When a C atom (bonded to 3 H and N; one of 4 alike) of intact adsorbed Hf(NEtMe)4 on clean (100) surface of MgO (adsorption density 0.71 nm⁻²) is calculated with r²SCAN ΔSCF on r²SCAN+rVV10 geometries (remark: not checked against measurements), the core-level C 1s binding-energy shift relative to C bonded to 3 H and N in gaseous Hf(NEtMe)4, a mean over 4 such atoms is -0.88 eV, the initial-state contribution to the C 1s core-level binding-energy shift relative to C bonded to 3 H and N in gaseous Hf(NEtMe)4, averaged over 4 such atoms is 0.08 eV and the final-state part of the C 1s binding-energy shift vs. the mean of 4 C atoms bonded to 3 H and N in gas-phase Hf(NEtMe)4 is -0.96 eV. When the reaction Rh(EtCp)(chd)* → Rh(chd)* + (EtCp)* on Rh(111) precovered with 7.6 O per nm² (1.57 nm² cell, chd: 1,3-cyclohexadiene) is calculated with RPBE//rev-vdW-DF2 (remark: the layer has a lower arrangement that the search missed; counts from the reactant's rearranged layer; the top may be too high, as its layer is in a higher form than the reactant's; the search may have missed a lower arrangement of the layer; any barrier to entering the layer is left out; DFT didn't follow the whole path), the transition-state energy relative to the gas-phase reactant is 2.18 eV. When F diffusing interstitially in Mo2C (molybdenum carbide) (Pbcn, No. 60) (rate-limiting transition state for 3D diffusion, F with 4 Mo and 3 C neighbors) is calculated with DFT (r2SCAN), the lower F vibrational frequency ħω normal to the jump path in a rigid host lattice is 66 meV and the upper local-mode energy ħω_⊥ of fluorine transverse to the path (frozen host) is 75 meV. When the HN(CH3)2 adsorbate on Pt(111) is calculated with r²SCAN+rVV10//rev-vdW-DF2 (remark: the same calculation in rev-vdW-DF2 missed its lab check on binding energies), the harmonic ΔG_ads at 200 °C, 10 Pa is -0.43 eV, the harmonic ΔG_ads at 300 °C, 10 Pa is -0.18 eV and the harmonic ΔG_ads at 400 °C, 10 Pa is 0.08 eV. When an extra Ni atom in amorphous HfSiO4 (charge +1, mean over cells) is calculated with DFT (r2SCAN) (remark: a learned potential made the glass), the Q_Bader(Ni) at the saddle point of the migration path is 0.78 e, the transition-state total magnetic moment for migration is 1 μ_B, the nearest-neighbor distance of Ni at the transition state of migration is 1.99 Å and the E_strain of the glass (transition state of migration) is 0.71 eV. When Sc(Me-amd)3 adsorbed on Al/Sc-terminated Al3Sc(111) precovered with 6.9 CH3 per nm² (2.03 nm² cell, Me-amd: N,N'-dimethylacetamidinate) is calculated with r²SCAN+rVV10//rev-vdW-DF2 (remark: the same calculation in rev-vdW-DF2 missed its lab check on clean surfaces), the E_ads (negative if bound) is -0.92 eV. We ran r²SCAN+rVV10 on CF4/fluorinated rutile-TiO2(110) (F_t 5.2 nm⁻², F_br 5.2 nm⁻²) (undissociated, 0.87 molecules/nm²) (remark: the surface is metastable, as it has a lower form) and found that its closest nonbonded contact between adsorbate F and surface Ti is 3.66 Å and its largest C-F bond length change, adsorbed minus free molecule is -0.003 Å. When the reaction Ti(N(CH3)2)3(Cp)* → Ti(cyclo[CCHCHCHCH])(N(CH3)2)3* + H* on Si-terminated C54-TiSi2(111) precovered with 2.8 (Cp) per nm² (in-plane cell area 1.82 nm²) is calculated with harmonic transition-state theory on rev-vdW-DF2 (remark: this method missed its lab check on clean surfaces' barriers; may be too fast, as any rise to the separated fragments isn't counted), the log10 of the forward rate coefficient in s⁻¹ at 200 °C is -7.1, the log10 of the forward rate coefficient in s⁻¹ at 300 °C is -4.1, the log10 of the forward rate coefficient in s⁻¹ at 400 °C is -2.0 and the decadic logarithm of the reactive sticking coefficient at 300 °C in the absence of blocking by the layer is -16.6.